Computed values

Task: estimate the DFT (r2SCAN) result for calcium hexaboride (Pm-3m).
Answer: occupation n_2p per B atom 2.6 and B 2p-band center vs. E_F (occupied states) -4.62 eV

Q: What does r²SCAN+U give for CuMg30MnO32 (P4/mmm)?
A: The net spin moment is 0.06 Bohr magnetons per atom.